NaBC (P-6m2), Ga substituting for B, 1 in 12 by DD-RSH-CAM (remark: doubtful: the step to a band edge, which was taken from another method's bands, may not hold here) → computed largest energy gap near the Fermi level 1.148 eV, computed energy of the lowest unoccupied state relative to the highest occupied state 1.148 eV
ordered GaP$_{0.5}$As$_{0.5}$, thin (010)-oriented layer, thickness ≈ 14 Å, indexed as {11-20} in the underlying hexagonal cell, Sb substituted for the outermost As by DFT-r2SCAN → electron affinity (EA) 4.17 eV
Al$_6$ScTi (P4/mmm), cadmium replacing aluminum (next to 8 Al, 2 Sc and 2 Ti), 1 of 24 replaced by DFT-PBEsol → substitution energy E$_{sub}$ 0.36 eV
Cd2ZnS2Te (P3m1), In substituting for Cd (site 4 of 4), 6.25% In by DFT-PBEsol (remark: doubtful: the moment doesn't fit the electron count, so bands are partly filled on this k-mesh) → total magnetic moment per cell 0.556 Bohr magnetons, largest local magnetic moment (spin contribution) 0.093 Bohr magnetons
Al$_3$FeIr$_4$ (P4/mmm), neutral vacancy on the iron sublattice, 32-atom supercell by TASK → electronic DOS in a window of about ±0.4 eV centered on the Fermi energy 0.152 states/eV per atom, spin polarisation of the electronic states near the Fermi level 10.04 %, total magnetic moment per cell 13.31 Bohr magnetons, largest local magnetic moment (spin contribution) 3.609 Bohr magnetons
Se$_5$Tl$_2$ (C2/m) by PET-OMat-S (machine-learned potential) → G$_{VRH}$ 7.35 GPa, Hill Young's modulus E$_H$ 19.52 GPa, ν$_H$ 0.328, longitudinal wave velocity of the polycrystalline aggregate 2.106 km/s, shear sound speed (polycrystalline) 1.066 km/s, Debye temperature derived from elastic moduli 115.2 K
S$_3$Se$_2$Y$_6$ (C2/m), lanthanum replacing yttrium (next to 6 S), 1 of 18 replaced by DFT-r2SCAN → substitution energy E$_{sub}$ -0.21 eV
Ba$_6$HgIn$_3$Zn$_2$ (Immm) by DFT-PBEsol → average distance d$_{avg}$ from Hg to the 8 nearest atoms 3.574 Å
Se$_2$Y$_3$ (R-3m) by DFT-r2SCAN → electronic DOS in a window of about ±0.4 eV centered on the Fermi energy 0.742 states/eV per atom
Mo$_2$TaW$_5$ (Pbam), neutral vacancy on the tungsten sublattice (site 1 of 3), 32-atom supercell, referenced to the pure elements by PET-MAD-S 1.6 (machine-learned potential) → formation energy 3.65 eV
N$_3$ScW (P2$_1$/m), (001) slab, thickness t = 15.0 Å by DFT (LDA) → ionization energy 5.69 eV
As$_2$AuGe (I-42d) by TM → electronic DOS in a window of about ±0.4 eV centered on the Fermi energy 0.421 states/eV per atom
FeZn$_6$ (Fm-3m) by PBEsol+DMFT → largest lasting magnetic moment of any d shell in the paramagnetic regime 0.479 Bohr magnetons, largest instantaneous d-electron local moment 1.729 Bohr magnetons
ordered InP$_{0.75}$As$_{0.25}$ (Pm), neutral vacancy on the phosphorus sublattice (site 1 of 6), 32-atom supercell by DFT-HSE06 (remark: doubtful) → computed largest energy gap near the Fermi level 0.279 eV
CoO$_6$ReSr$_2$ (P2$_1$/c), neutral antisite cobalt on the strontium sublattice, 40-atom supercell by DFT-r2SCAN (remark: not the ground state; doubtful) → average outward displacement of the defect's nearest neighbors -0.029 Å, largest displacement magnitude among host-lattice atoms 0.457 Å
B$_2$CoNi (Amm2) by DFT (LDA) (remark: doubtful: it includes the strain energy of another functional's geometry) → mixing energy relative to CoB and NiB in the Cmcm structure 3.518 meV atom⁻¹
Br$_6$Cs$_2$Ta (P-3m1), (0001) slab, thickness t = 6.3 Å by DFT-r2SCAN → computed VBM–CBM gap 0.00 eV
Ruddlesden-Popper Fe$_2$O$_6$Sr$_3$, (101) slab, thickness t = 7.5 Å by r2SCAN+rVV10 (remark: not the ground state) → electron affinity (EA) 3.09 eV
Y2Ir3Ga (R-3m), neutral Y-on-Ga antisite, 48-atom cell, from the pure elements by SevenNet-0 (machine-learned potential) → formation energy 1.32 eV
FeRuSi (Cmcm), (100) slab, thickness t = 5.7 Å by PBEsol+DMFT → largest lasting magnetic moment of any d shell in the paramagnetic regime 2.260 Bohr magnetons, largest instantaneous d-electron local moment 2.590 Bohr magnetons
ScTi3Fe8 (R3m), Mn substituting for Fe (site 1 of 4), 1 in 24 by DFT-PBEsol (remark: doubtful) → electronic DOS in a window of about ±0.4 eV centered on the Fermi energy 1.075 states/eV per atom, spin polarisation of the electronic states near the Fermi level -9.24 %, total magnetic moment per cell 29.69 Bohr magnetons, largest local magnetic moment (spin contribution) 1.634 Bohr magnetons
Mg$_5$Zn (R32), (10-10) slab, thickness t = 7.7 Å by HISS (remark: doubtful: it includes the strain energy of another functional's geometry) → γ$_{surf}$ 0.75 J/m²
Ca$_4$LaSe$_5$, thin (001)-oriented layer, ~15 Å slab cut parallel to the {100} planes of the cubic parent structure by DFT-PBEsol → computed VBM–CBM gap 0.00 eV
FeW7B4 (C2/m), close pair by DFT-HSE06 (remark: doubtful: it includes the strain energy of another functional's geometry) → E$_{int}$ of the pair (< 0 for attraction) -0.061 eV